First-principles data

orthorhombic MgIn$_{2}$Ru$_{3}$Ir$_{3}$Sn$_{3}$ (Imm2)
functional: DFT-PBEsol
bulk modulus: 194 GPa